Simulation summary

## amorphous SiO2 with 4.1 OH per nm², C atom (in C3H8ClOSi; bonded to 2 H and 2 C) of the adsorbed product of the step O-Si(nPr)Cl2* + H2O → O-Si(nPr)Cl(OH)* + HCl (earlier: Si(nPr)Cl3 binds at O-H and loses Cl as HCl), coverage 0.69 per nm²
HSE06 ΔSCF on r²SCAN+rVV10 geometries results
remark: not checked against measurements; one small patch, and a learned potential made the glass; the surface is metastable, as it has a lower form; the product may have lower forms
core-level C 1s binding-energy shift (relative to C bonded to 2 H and 2 C in gaseous Si(nPr)Cl3): -0.67 eV